Computed values

- disordered RuO2 layer on Ru(0001), with 3.8 OH per nm² (a model of ruthenium's native oxide), reaction O-H* + Ru(EtCp)2 → O-Ru(EtCp)* + EtCpH (Ru(EtCp)2 = bis(ethylcyclopentadienyl)ruthenium) at a full inhibitor layer of bis(dimethylamino)dimethylsilane (bound by SiMe2(NMe2)2 + H* → SiC4H12N* + C2H7N; 1.9 per nm²), 1.57 nm² cell: optB88-vdW//r2SCAN+rVV10 (remark: not checked against measurements; a spectator ligand has slipped on or left its metal; its electronic state is in doubt; one patch of a glass that a learned potential made) transition-state level, with the zero of energy at the separated reactants 1.55 eV, activation barrier relative to the adsorbed state 2.56 eV, shift of the transition-state energy by the inhibitor, inhibited less uninhibited surface, each at its best site 1.46 eV, energy change of reaction from isolated reactants to adsorbed products 1.64 eV
- clean Ru(0001), reaction [C4H11O3Si]* + HfCl4 → Cl* + [C4H11O3Si]HfCl3* at a full inhibitor layer of butyltrihydroxysilane (bound by Si(nBu)(OH)3 → SiC4H11O3* + ½ H2; 5.1 per nm²), less one molecule per cell,, 1.57 nm² periodic slab model: rev-vdW-DF2//r2SCAN+rVV10 (remark: not checked against measurements; a higher saddle may lie on the way; the reference layer relaxed to a lower form; the top may be a constrained point on the way into the layer) transition-state level, with the zero of energy at the separated reactants 0.43 eV
- amorphous HfO₂ with 6.7 OH/nm², reaction [C2H5O]* + Hf(NEtMe)4 → NEtMe* + [C2H5O]Hf(NEtMe)3 (Hf(NEtMe)4 = tetrakis(ethylmethylamido)hafnium) at a full inhibitor layer of ethanol (bound by EtOH + OH* → C2H5O* + H2O; 5.9 per nm²), less one molecule per cell,, 1.19 nm² periodic slab model: HSE06-D3(BJ)//r2SCAN+rVV10 (remark: not checked against measurements; from a constrained structure, not a true saddle; one patch of a glass that a learned potential made) transition-state level, with the zero of energy at the separated reactants 1.11 eV
- bare W(110), reaction [C4H7O]* + Mo(cht)(CO)3 → [C4H7O]Mo(cht)(CO)2* + CO (Mo(cht)(CO)3 = tricarbonyl(cycloheptatriene)molybdenum) at a full inhibitor layer of butanal (bound by butanal → C4H7O* + ½ H2; 4.0 per nm²), less one molecule per cell,, 1.48 nm² cell: r2SCAN+rVV10 (remark: not checked against measurements; a spectator ligand has slipped on or left its metal; an unconfirmed saddle) transition-state level, with the zero of energy at the separated reactants -1.08 eV, activation barrier relative to the adsorbed state 2.12 eV
- amorphous Al₂O₃ with 7.2 OH/nm², reaction O-H* + SiHCl3 → O-SiHCl2* + HCl, 1.11 nm² periodic slab model: r2SCAN+rVV10 (remark: this method missed its lab check on barriers; a lower path may exist; an adduct forms first, over the path's highest saddle; one patch of a glass that a learned potential made; other bonds change too; the slab has a lower form) transition-state energy (relative to the separated reactants, after an earlier step) -0.91 eV
- amorphous MoO₃, OH coverage 4.1 nm⁻² (native MoOx model), reaction MoCl5 → MoCl4* + Cl* at a full inhibitor layer of acetic acid (bound by AcOH + OH* → C2H3O2* + H2O; 4.1 per nm²), less one molecule per cell,, 1.46 nm² periodic slab model: rev-vdW-DF2//r2SCAN+rVV10 (remark: not checked against measurements; a structure isn't fully relaxed; from a constrained structure, not a true saddle; may be too low, as electrons probably enter the slab's coarsely sampled conduction band; one patch of a glass that a learned potential made; the reference layer relaxed to a lower form) transition-state level, with the zero of energy at the separated reactants -0.56 eV, shift of the transition-state energy by the inhibitor, inhibited less uninhibited surface, each at its best site 0.19 eV
- ZnO(0001) (wurtzite, hydroxylated, bridging OH 5.6/nm²), reaction Hf(NMe2)4 → Hf(NMe2)3* + NMe2* (Hf(NMe2)4 = tetrakis(dimethylamido)hafnium) at a full inhibitor layer of (dimethylamino)trimethylsilane (bound by SiMe3(NMe2) + H* → SiC3H9* + C2H7N; 2.8 per nm²), 1.44 nm² periodic slab model: rev-vdW-DF2//r2SCAN+rVV10 (remark: not checked against measurements; an unconfirmed saddle; the polar slab has an unscreened field) transition-state level, with the zero of energy at the separated reactants 2.23 eV, activation barrier relative to the adsorbed state 2.73 eV, shift of the transition-state energy by the inhibitor, inhibited less uninhibited surface, each at its best site 4.74 eV
- TiN(111), with a full layer of O in the places of the next N, and H on one O in three, reaction Ru(tmm)(CO)3 → Ru(tmm)(CO)2* + CO (Ru(tmm)(CO)3 = tricarbonyl(trimethylenemethane)ruthenium) at a full inhibitor layer of 3-hexyne (bound by hexyne + H* → C6H11*; 3.1 per nm²), less one molecule per cell,, 1.62 nm² cell: r2SCAN+rVV10 (remark: not checked against measurements; a spectator ligand has slipped on or left its metal; from a constrained structure, not a true saddle; the true top may be higher) transition-state level, with the zero of energy at the separated reactants 2.42 eV, activation barrier relative to the adsorbed state 2.95 eV, shift of the transition-state energy by the inhibitor, inhibited less uninhibited surface, each at its best site 1.33 eV
- amorphous SiO₂ with 4.1 OH/nm², reaction O-H* + SiH2I2 → O-SiHI2* + H2 at a full inhibitor layer of (dimethylamino)trimethylsilane (bound by SiMe3(NMe2) + H* → SiC3H9* + C2H7N; 2.8 per nm²), 1.45 nm² periodic slab model: rev-vdW-DF2//r2SCAN+rVV10 (remark: not checked against measurements; one patch of a glass that a learned potential made; the slab has a lower form) transition-state level, with the zero of energy at the separated reactants 1.96 eV, activation barrier relative to the adsorbed state 2.35 eV, shift of the transition-state energy by the inhibitor, inhibited less uninhibited surface, each at its best site 1.26 eV, energy change of reaction from isolated reactants to adsorbed products -0.24 eV, net reaction energy with reactants and products at infinite separation -0.24 eV
- clean Co(0001), reaction Ru(EtCp)2 → C14H17Ru* + H* (by C-H scission; Ru(EtCp)2 = bis(ethylcyclopentadienyl)ruthenium) at a full inhibitor layer of butylphosphonic acid (bound by BuPO3H2 → PC4H10O3* + ½ H2; 5.4 per nm²), 1.47 nm² periodic slab model: rev-vdW-DF2//r2SCAN+rVV10 (remark: not checked against measurements; a structure isn't fully relaxed; a surface atom is drawn up, over an unknown barrier; from a constrained structure, not a true saddle; the inhibitors move aside, over an unknown barrier) transition-state level, with the zero of energy at the separated reactants 5.46 eV, activation barrier relative to the adsorbed state 5.90 eV, shift of the transition-state energy by the inhibitor, inhibited less uninhibited surface, each at its best site 5.85 eV
- bare TaN(100), cubic phase, distorted, reaction Ta(NMe2)5 → Ta(NMe2)4* + NMe2* (Ta(NMe2)5 = pentakis(dimethylamido)tantalum) at a full inhibitor layer of acetic acid (bound by AcOH → C2H3O2* + ½ H2; 5.2 per nm²), less one molecule per cell,, 1.54 nm² periodic slab model: optB88-vdW//r2SCAN+rVV10 (remark: not checked against measurements; from a constrained structure, not a true saddle; its electronic state is in doubt; the ideal slab's distortion is peculiar to this cell) transition-state level, with the zero of energy at the separated reactants 0.51 eV, activation barrier relative to the adsorbed state 1.87 eV, shift of the transition-state energy by the inhibitor, inhibited less uninhibited surface, each at its best site 2.85 eV
- clean Cu(110), reaction MoO2Cl2 → MoO2Cl* + Cl* at a full inhibitor layer of aniline (bound by aniline → C6H6N* + ½ H2; 3.7 per nm²), 1.08 nm² periodic slab model: r2SCAN+rVV10 (remark: not checked against measurements; an inhibitor lifts off the surface, over an unknown barrier; includes a rearrangement of the surface; the inhibitors move aside, over an unknown barrier; the top may be a constrained point on the way into the layer) transition-state level, with the zero of energy at the separated reactants 0.46 eV
- bare WC(0001), W termination, reaction Hf(NMe2)4 → Hf(NMe2)3* + NMe2* (Hf(NMe2)4 = tetrakis(dimethylamido)hafnium) at a full inhibitor layer of aniline (bound by aniline → C6H6N* + ½ H2; 3.4 per nm²), 0.88 nm² periodic slab model: r2SCAN+rVV10 (remark: not checked against measurements; from a constrained structure, not a true saddle; the layer has a lower form) transition-state level, with the zero of energy at the separated reactants 5.69 eV, shift of the transition-state energy by the inhibitor, inhibited less uninhibited surface, each at its best site 8.74 eV
- non-crystalline Si₃N₄ with 4.3 surface NH₂ and 4.3 surface NH per square nanometer, reaction N-H* + HfCp(NMe2)3 → N-Hf(C5H5)(NMe2)2* + HNMe2 (HfCp(NMe2)3 = (cyclopentadienyl)tris(dimethylamido)hafnium), 1.16 nm² periodic slab model: rev-vdW-DF2//r2SCAN+rVV10 (remark: r2SCAN+rVV10 missed its lab check on barriers; its edge-sharing tetrahedra may be unusually reactive; one patch of a glass that a learned potential made; the slab has a lower form) transition-state level, with the zero of energy at the separated reactants -0.30 eV
- bare Mo(110), reaction Si(OH)(OtBu)3 → Si(OtBu)3* + OH* (Si(OH)(OtBu)3 = tris(tert-butoxy)(hydroxy)silane) at a full inhibitor layer of butanethiol (bound by BuSH → C4H9S* + ½ H2; 5.9 per nm²), 1.54 nm² cell: r2SCAN+rVV10 (remark: not checked against measurements; a structure isn't fully relaxed; a surface atom is drawn up, over an unknown barrier; from a constrained structure, not a true saddle) transition-state level, with the zero of energy at the separated reactants 8.91 eV, activation barrier relative to the adsorbed state 9.56 eV, shift of the transition-state energy by the inhibitor, inhibited less uninhibited surface, each at its best site 10.81 eV
- OH-terminated wz-CoO(0001), 5.7 bridge-bonded OH per nm², a model for cobalt's native oxide, reaction O-H* + Mo(C6H6)2 → O-Mo(C6H6)(C6H6·H)*, 1.40 nm² periodic slab model: optB88-vdW//r2SCAN+rVV10 (remark: r2SCAN+rVV10 missed its lab check on barriers; a lower path may exist; a structure isn't fully relaxed; this method nearly closes the oxide's gap) transition-state level, with the zero of energy at the separated reactants 0.69 eV